Simulation summary

Calculations on Ag2BiMnS4 (Pmn2_1, No. 31) with r2SCAN yield a field gradient Vzz (Mn) of 0.45 ×10²¹ V/m², a field gradient's asymmetry (Mn) of 0.41, a quadrupole coupling size (Mn) of 3.59 MHz and a highest NQR line (Mn) of 1.04 MHz.

With r²SCAN+U, we obtain for Co4Cu3MgO12 (Im-3, No. 204) a magnetisation of 0.026 T and a spin polarisation at Fermi level of -32 %.

Calculations on CuMgRhY (F-43m, No. 216) with r2SCAN yield an energy of formation of -0.41 eV per atom.

With r²SCAN+rVV10, we obtain for PuRb3S8Y3 (R-3m, No. 166) a hole mass (in the ab plane) of 1.5 m_e and a hole mass (along c) of 11 m_e.

With r²SCAN+rVV10, we obtain for AlBaHPb (P3m1, No. 156) an electron mass (in the ab plane) of 0.089 m_e and an electron mass (along c) of 0.72 m_e.

With r²SCAN+U, we obtain for LaMnO6Sb (P312, No. 149) a mean electron mass of 7.80 electron masses.

Calculations on Cu3RuZn4 (P4/mmm, No. 123) with r2SCAN yield an energy of formation of -0.09 eV per atom.

With r2SCAN, we obtain for AgMg2Sc2 (I4/mmm, No. 139) a shear modulus of 31.5 GPa, a Young's modulus of 79.7 GPa, a Poisson ratio of 0.27, a density of 3.73 g/cm³, a hydrostatic bulk modulus of 56.7 GPa and a universal anisotropy index of 2.2.

Calculations on Ge2La2Mg (P4/mbm, No. 127) with r2SCAN yield a nearest neighbours (Ge–Ge) of 2.55 Å, a nearest neighbours (Mg–Ge) of 3.04 Å and a nearest neighbours (La–Ge) of 3.14 Å.

Calculations on Pd2PtTi3 (P4/mmm, No. 123) with r2SCAN yield an electrons per atom (filled shells, Ti 3d) of 2.8, a band centre from the Fermi level (filled shells, Ti 3d) of -1.91 eV, an electrons per atom (filled shells, Pd 4d) of 9.2, a band centre from the Fermi level (filled shells, Pd 4d) of -3.81 eV, an electrons per atom (filled shells, Pt 5d) of 8.9 and a band centre from the Fermi level (filled shells, Pt 5d) of -4.26 eV.

Calculations on Ca3NTe (Pm-3m) with r2SCAN yield a mean Bader basin volume (Ca) of 14.6 Å³, a mean Bader basin volume (N) of 20.1 Å³ and a mean Bader basin volume (Te) of 50.0 Å³.

With HSE06, we obtain for Br2CSc2 (R-3m, No. 166) a calculated band gap of 1.51 eV.

With r2SCAN, we obtain for CIn2Nb2Ti4 (I4/mmm, No. 139) an electrons per atom (filled shells, In 5p) of 2.6, a band centre from the Fermi level (filled shells, In 5p) of -2.37 eV, an electrons per atom (filled shells, C 2p) of 3.3 and a band centre from the Fermi level (filled shells, C 2p) of -3.75 eV.

With r²SCAN+U+rVV10 shifted to the HSE06 gap, we obtain for Br6CsK2Ti (P1, No. 1) a refractive index at long wavelengths of 1.71, an electronic permittivity of 2.94, a refractive index at 589 nm of 1.76, a birefringence at long wavelengths of 0.019, a birefringence at 589 nm of 0.023 and an onset of direct absorption at 1 per μm of 3.81 eV.

Calculations on Gd3Ge3Ru2 (Cmcm, No. 63) with r2SCAN yield an elastic constant (C11) of 178 GPa, an elastic constant (C12) of 81.2 GPa, an elastic constant (C13) of 61.3 GPa, an elastic constant (C22) of 147 GPa, an elastic constant (C23) of 54.0 GPa and an elastic constant (C33) of 198 GPa.

With r²SCAN+rVV10, we obtain for BrClO2Sc2 (Pmm2, No. 25) a hole mass (along b) of 0.77 m_e and a hole mass (along a) of 2.1 m_e.